formula	space group	system	theory	result	expt.
Li7N2H	R-3m	-	BSE on r²SCAN	linear dichroism of the N K edge 2.33 Mb; depth of the N K edge's first peak under the conduction band by the Bethe-Salpeter equation -0.4 eV	-
VIrGe	F-43m	temperature: 300	DFT-r2SCAN	lattice thermal conductivity in its best direction at 300 K by the Boltzmann equation in r2SCAN 34.20 W/(m K); mean lattice thermal conductivity with one isotope of each element at 300 K by the Boltzmann equation in r2SCAN 35.06 W/(m K); share of the heat-carrying phonons' scattering that is by four-phonon collisions in r2SCAN at 300 K 3 %; free path beyond which half of the heat is carried at 300 K by the Boltzmann equation in r2SCAN 102.5 nm; lattice thermal conductivity along a at 300 K by the Boltzmann equation in r2SCAN 34.20 W/(m K); lattice thermal conductivity along b at 300 K by the Boltzmann equation in r2SCAN 34.20 W/(m K)	-
orthorhombic K2Li2Ba4Ag4Po3Te9	Pmm2, orthorhombic	wavelength: 633, thickness: 10	r²SCAN+rVV10	redness a* 36; yellowness b* -1; chroma C* 36; share of sunlight that a flat surface absorbs 50 %; transmittance of daylight through a film 10 nm thick 87 %; width of the hyperbolic range of photon energy 1.74 eV	-
VO2F	Cc	-	DFT-r2SCAN	net moment 0.0 μB/atom	-
monoclinic NaGa3Se5	P21/c, monoclinic	-	r²SCAN+rVV10	volume 28 Å³/atom	-
orthorhombic NbGaSi	Cmcm, orthorhombic	-	rev-vdW-DF2	volume 16 Å³/atom	-
KNbTe2	P-6m2	-	r²SCAN+rVV10	shear modulus 31 GPa; Young's modulus 78 GPa	-
monoclinic MoO3	P2/c, monoclinic	-	r²SCAN+U	energy of formation -1.9 eV/atom	MoO3 (MoO3 type, Pnma): formation enthalpy -745.6 kJ/mol (298 K)